Q: What does r²SCAN give for IrRhSc2 (P4/mmm)?
A: The λ_dip (reflectance) is 410 nm and the reflectivity at the dip is 27 %.

Task: estimate the r²SCAN result for RhFeZr2 (Fm-3m).
Answer: Zr atomic magnetic moment μ(Zr) -0.29 Bohr magnetons, Fe atomic magnetic moment μ(Fe) 1.92 Bohr magnetons and Rh atomic magnetic moment μ(Rh) 0.30 Bohr magnetons

Q: What does r2SCAN+U give for Mo2MgBa3O9 (C2)?
A: The energy offset ΔE to the next same-spin valence band is 0.08 eV.

Task: estimate the r2SCAN+rVV10 shifted to the HSE06 gap result for NaN2O8 (P-1).
Answer: 589 nm refractive index along an indicatrix axis inclined at 42° to b 1.21, refractive index at 589 nm for light polarized at 43° to a 1.39 and refractive index at 589 nm for light polarized at 52° to a 2.21

Task: estimate the r²SCAN result for Mg4ZnIn4 (I4/mmm).
Answer: PDOS(E_F) of zinc 3d orbitals per eV per atom of Zn 0.008, PDOS(E_F) of indium 5s orbitals per eV per atom of In 0.13 and PDOS(E_F) of indium 5p orbitals per eV per atom of In 0.44

Task: estimate the r²SCAN result for Sr2ZnRhO6 (Fm-3m).
Answer: energy offset ΔE to the next same-spin valence band 0.13 eV

Q: What does r²SCAN give for IrNi2La (R3m)?
A: The shortest Ni–Ir bond length is 2.45 Å, the minimum Ni–Ni interatomic distance is 2.47 Å and the shortest La–Ni bond length is 2.65 Å.

Q: What does r²SCAN give for RhTi2Ge2 (P4/mbm)?
A: The PDOS(E_F) of titanium 3d orbitals per eV per atom of Ti is 0.93, the PDOS(E_F) of rhodium 4d orbitals per eV per atom of Rh is 0.46, the PDOS(E_F) of germanium 4s orbitals per eV per atom of Ge is 0.011 and the PDOS(E_F) of germanium 4p orbitals per eV per atom of Ge is 0.072.

Q: What does r2SCAN+rVV10 give for cesium dichloroiodide (R-3m)?
A: The ΔE_hull is 104 meV atom⁻¹, the cohesive energy per atom is 2.50 eV/atom, the ρ_calc is 2.68 g cm⁻³ and the formation energy with SOC is -1.285 eV/atom.
As measured, CsICl2 (orthorhombic) has a density of 3.68 g/cm³.

Task: estimate the r2SCAN+rVV10 result for Mo6CsTe7 (R-3).
Answer: 5p orbital population per Te atom (occupied states) 4.3 and centre of gravity of the occupied Te 5p states with respect to the Fermi energy -2.91 eV

Task: estimate the r2SCAN+U result for vanadium dioxide (Pbca).
Answer: mean V Bader volume 6.9 Å3 and mean O Bader volume 11.9 Å3

Q: What does r2SCAN+rVV10 give for PaCaTl2S4 (P2/m)?
A: The maximum local spin magnetic moment μ_spin within a sphere is 0.76 Bohr magnetons.